According to rev-vdW-DF2, H* on Ru(0001) with 7.9 pre-adsorbed H* per nm² (1.02 nm² surface supercell) (remark: this method missed its lab check on clean surfaces) has a ΔE_form, H2(g) reference of -0.59 eV and a change in E_ads with respect to the pristine surface (positive = less strongly bound) of 0.02 eV.

At the harmonic transition-state theory on optB88-vdW//rev-vdW-DF2 level, the reaction Al(CH3)I* → AlI* + CH3* on Mo(110) (remark: the same calculation in rev-vdW-DF2 missed its lab check on barriers; an adsorbate has partly split; a pose with a barely broken bond is lower; no saddle, as the path falls straight to the products) shows a log₁₀ of the forward rate constant kf (s⁻¹) at 200 °C of -0.3, a log₁₀ of the forward rate constant kf (s⁻¹) at 300 °C of 1.8 and a log₁₀ of the forward rate constant kf (s⁻¹) at 400 °C of 3.2.

At the r2SCAN on r2SCAN+rVV10 geometries level, intact adsorbed BF3 on (101) surface of α-cristobalite SiO2 bearing 2.4 trimethylsiloxy and 2.4 OH groups per square nanometer (θ = 0.61 nm⁻²) (remark: one of several forms of this termination) shows an E_vac(with adsorbate) − E_vac(without adsorbate) of 0.33 eV.

At the r2SCAN ΔSCF level, a vacancy of O next to a vacancy of O in InGaZnO4 in P2/m (Ga and Zn ordered in rows, charge +2, on the O site with 1 Zn at 1.98 Å and 3 In at 2.15 to 2.17 Å, atom: Zn with 4 O at 1.89 to 2.09 Å, 2.2 Å from the defect) (remark: such values missed their lab check, which had only other elements) shows a Zn 2p XPS chemical shift relative to the defect-free host of 0.87 eV, an initial-state Zn 2p binding-energy shift with respect to the pristine crystal of 1.12 eV and a core-hole screening component of the zinc 2p XPS chemical shift vs. the defect-free crystal of -0.25 eV.

According to PBEsol on rescaled r2SCAN geometries (VASP), Sb on Si's site at the intrinsic stacking fault on (111) in Si in Fd-3m (charge +1, relative to its site in the bulk) (remark: not checked against measurements; may be wrong, to judge by measurements) has a relative energy of the site with local hexagonal stacking at a distance of 0.4 Å from the middle of the fault of -0.042 eV and a relative energy of the site with local hexagonal stacking at a distance of 2.8 Å from the middle of the fault of -0.037 eV.

At the DFT-r2SCAN level, Si at the Ir(111)/TiN(111) coincidence interface with N-terminated TiN (one solute per 1.02 nm² of interface, lattice-matched at 16:13 surface cells with a 13.9° twist, mismatch strain of 0.8% and 0.8% taken up by TiN) (remark: this method missed its lab check; an idealized interface, with no sites tried inside the TiN) shows an effect of solute on work of separation, per solute atom, Rice-Wang (positive = cohesion-enhancing, negative = embrittling), TiN-side fracture surface carrying the solute of 0.41 eV and a W_sep(segregated) − W_sep(clean) per unit area, solute on the TiN fracture surface of 0.06 J/m^2.

According to transition-state theory on optB88-vdW//r2SCAN+rVV10, the reaction Mo(CO)6 → Mo(CO)5* + CO* at a full inhibitor layer of trimethylamine (bound by NMe3 → C3H8N* + ½ H2; 3.4 per nm²), less one molecule per cell, on clean W(110) surface (surface cell area 1.48 nm², p = 10 Pa) (remark: not checked against measurements; an upper limit; the inhibitors move aside, over an unknown barrier; with estimated vibrations) has a log10 γ (γ = reaction probability per collision) at 250 °C of 0.0.

According to DFT-r2SCAN, NaCl-type Ga0.75Sc0.25N with O substituting 12.5% of the anions, charge-balanced by vacancies on 4.17% of the cation sites (unstressed, disorder represented by a single Ga34Sc12N42O6 quasirandom cell) (remark: not checked against measurements) has an a-axis length of 4.301 Å.

According to r2SCAN with HSE06 band edges, the gold interstitial (Au_i) in polar orthorhombic HfO2 in Pca2_1 (best-case growth conditions for incorporation, μ_Au = 0 eV with the elemental standard state as zero) (remark: a lower state may be missing; an unsure finite-size correction; not checked against measurements) has a formation energy at the VBM for charge state +4 of 0.79 eV.

At the vdW-DF2 level, aniline adsorbed on bare TiN(100) (0.86 intact molecules per nm²) shows a shortest N_ads–Ti_surf bond distance of 2.44 Å.

According to binary-encounter-Bethe (BEB) theory on Hartree-Fock orbitals with an ωB97M-V threshold, gaseous SnFBr2 (name: dibromofluorotin) (remark: not checked against measurements) has a total electron-impact ionization cross section at 10 eV of 0.0392 Å², a total electron-impact ionization cross section at 12 eV of 0.268 Å², a total electron-impact ionization cross section at 15 eV of 1.93 Å², a total electron-impact ionization cross section at 20 eV of 4.82 Å², a total electron-impact ionization cross section at 30 eV of 8.50 Å² and a total electron-impact ionization cross section at 50 eV of 11.2 Å².

According to r2SCAN+rVV10, magnesium-doped HfO2, monoclinic P21/c polymorph, 3.12% cation-site substitution, 1.56% of O sites vacant as compensation (polar-phase (001) in-plane lattice, ε∥ = +1%, this phase in its lowest-energy epitaxial orientation, single quasirandom Hf31MgO63 supercell) has a theoretical density of 9.912 g/cm³ and an effective polar-mode frequency of 336 cm⁻¹.

According to optB88-vdW//rev-vdW-DF2, SiCl3 adsorbed on Si-terminated tetragonal MoSi2(112) precovered with 3.2 CH per nm² (1.24 nm² surface supercell) (remark: the same calculation in rev-vdW-DF2 missed its lab check on clean surfaces) has an E_form (ref. HCl(g), SiH4(g), H2(g)) of -3.91 eV.

According to r2SCAN+rVV10, an unsupported (010) nanosheet comprising 6 cationic layers of orthorhombic Pca21-ZrO2 ([001] polar axis, nitrogen replacing surface oxygen, 1 × (2 N for 3 O) per face per 27 Å²) (remark: not checked against measurements) has a mid-film polar off-centering as a proportion of bulk, measured along the bulk off-centering direction of 124 %, a magnitude of the in-plane cation–anion polar displacement at the film center of 0.359 Å and an absolute value of the out-of-plane polar displacement u_OOP (cations relative to anions, slab centre) of 0.000 Å.

According to transition-state theory on r2SCAN+rVV10, the reaction CoCp2 → C10H9Co* + H* (by C-H scission; CoCp2 = bis(cyclopentadienyl)cobalt) at a full inhibitor layer of acetic acid (bound by AcOH → C2H3O2* + ½ H2; 6.7 per nm²), less one molecule per cell, on clean Cu(111) surface (surface cell area 1.48 nm², p = 10 Pa) (remark: not checked against measurements; the inhibitors move aside, over an unknown barrier; with estimated vibrations) has an Ea(from adsorbed state, 250 °C) in the Arrhenius rate law of 1.78 eV, a log₁₀ of the Arrhenius prefactor for the surface reaction starting from the adsorbed state, in s⁻¹, at 250 °C of 11.2, a log10(k/s⁻¹) from the adsorbed state at 250 °C of -5.9, a log kb (base 10, backward reaction, s⁻¹) at 250 °C of 7.8 and a log10 γ (γ = reaction probability per collision) at 250 °C of -15.7.

According to r2SCAN+rVV10, nonpolar layered hexagonal ZnO in which the layers are held flat and magnesium substitutes for 50% of all cations while occupying only alternate basal layers (variable-cell relaxation to zero stress, Zn24Mg24O48 supercell) (remark: not checked against measurements) has an energy relative to the wurtzite phase of 0.1 meV per formula unit.

At the DFT-HSE06 level, interstitial H in amorphous In-Ga-Zn oxide (In:Ga:Zn = 3:1:2) (Fermi level at the conduction band minimum, against ½H2) (remark: a learned potential made the glass; not checked against measurements) shows a σ(E_f) at the most stable site across samples, q = +1 of 0.13 eV and a standard deviation across samples of the formation energy at the most stable site in charge state -1 (hydride only for charge -1) of 0.19 eV.

At the optB88-vdW//rev-vdW-DF2 level, the reaction Rh(CH2CHCH2)(CO)2(g) + 1/2 CH3OH(g) → Rh(s) + CH3CHCH2(g) + 1/2 HCHO(g) + 2 CO(g) (remark: this method missed its lab check, putting depositions too far uphill) shows a reaction energy (electronic) of 1.18 eV, a reaction free energy at 200 °C with each gas at 1 bar of -0.32 eV, a reaction free energy at 300 °C with each gas at 1 bar of -0.60 eV and a reaction free energy at 400 °C with each gas at 1 bar of -0.87 eV.

According to r2SCAN with spin–orbit coupling, KHg2-type SrAl2 (r²SCAN geometry, a < c < b setting) has an average Fermi velocity of 6.43 ×10⁵ m/s.

According to HSE06 on r2SCAN geometries, a Zn atom (bonded to 4 O; 3.95 Å from the defect) at an O vacancy holding one H (charge +1; as H on metal; the missing O was bonded to 4 Zn; nearest metals Zn at 1.7 Å, Zn at 2.0 Å, Zn at 2.4 Å, Zn at 2.6 Å and Zn at 3.4 Å) in amorphous In-Zn oxide (In:Zn = 1:3) (remark: such values missed their lab check; a learned potential made the glass; includes a lasting rearrangement of the glass) has a ⁶⁷Zn quadrupole coupling constant (C_Q) of -24.6 MHz.

At the r2SCAN+rVV10 level, the etch step CH3F(g) → CH3 (on 3 Co) + F (on 3 Co) (CH3F breaking its C-F bond) on clean Co(0001) surface (surface unit cell of 0.84 nm²) shows a ΔZPE of activation from the adsorbed state of -0.12 eV, a zero-point contribution to the energy of the transition state above the separated reactants of -0.09 eV, a ZPE correction to the adsorption energy before reaction of 0.03 eV and a zero-point vibrational energy correction to the reaction energy, separated reactants to product of -0.09 eV.

According to DFT-r2SCAN, the magnesium–vacancy complex (Mg_Al–V_O) in alpha-Al2O3 in R-3c (minimum-energy configuration at every charge state) (remark: not checked against measurements) has a relaxation volume in charge state +1 with the Fermi level at the valence band maximum of 5.6 Å^3, a relaxation volume in charge state +1 with the Fermi level at the conduction band minimum of 13.6 Å^3, a formation energy shift per percent of tensile biaxial (001) strain, q = +1, at EF = EV of -72 meV/%, a minimum ∂E_form/∂ε over orientations, uniaxial tension along [100] with lateral relaxation, charge state +1, Fermi level at Ev of -51 meV/% and a formation energy change per unit tensile strain under [100] uniaxial stress, highest value over orientations, q = +1, EF at the valence band maximum of 13 meV/%.

According to optB88-vdW//rev-vdW-DF2, HCl/β-Mo2N(001) (mixed Mo/N termination) (remark: the same calculation in rev-vdW-DF2 missed its lab check; some starts fell apart, so it may be short-lived) has an adsorption energy ΔE_ads (exothermic negative) of -0.47 eV.

At the r2SCAN-D4//ωB97X-D3(BJ) level, the gas-phase dissociative ionization e⁻ + POBr2 → POBr + Br⁺ + 2 e⁻ (remark: not checked against measurements) shows a thermochemical threshold at 0 K of 13.24 eV.

According to PBE0-D3(BJ)/SMD//B3LYP-D4, water attack facilitated by HF(aq) on the SiN_x model cluster Si(NH2)2(OH)-NHSiH3 with rupture of the Si–N bond (1 M etchant, 3 more waters treated explicitly, associative channel) (remark: this method missed its lab check) has a Gibbs free energy of the reactant complex relative to the separated reactants at 25 °C of -7.8 kJ mol⁻¹, a Gibbs energy of activation Δ‡G for TS1 measured from the isolated reactants (formation of the Si-O bond, 25 °C) of 20.2 kJ mol⁻¹, a G(first intermediate, adduct) − G(separated reactants) at 25 °C of 2.2 kJ mol⁻¹, a relative Gibbs energy of the adduct INT2 (25 °C, separated reactants as zero) of -8.5 kJ mol⁻¹, a relative free energy of TS3 (2 H transfers, 25 °C, isolated reactants = 0) of 13.0 kJ mol⁻¹ and a ΔG(INT3, adduct) vs. separated reactants at 25 °C of -30.7 kJ mol⁻¹.

At the transition-state theory on HSE06-D3(BJ)//r2SCAN+rVV10 level, the reaction H* + H* → H2(g) (recombinative desorption) with one atom from each of two neighbouring top atoms that aren't dimerised (GeH-H and GeH-H) on H-covered Ge(001)-2×1, strained by +1.5% in its plane (2.64 nm² cell) (remark: r2SCAN+rVV10 missed its lab check on barriers; a lower path may exist) shows a log10 of k in 1/s for the activated step at a temperature of 300 °C of -2.6, a log10 of k in 1/s for the activated step at a temperature of 400 °C of 0.1 and a log10 of k in 1/s for the activated step at a temperature of 500 °C of 2.1.